rock salt GaN with Ca on 4.17% of the cation sites and Hf on 4.17% of the cation sites, stress-free, one quasi-random Ga44Ca2Hf2N48 cell | r²SCAN+rVV10 | unit-cell volume per cation site: 19.32 Å^3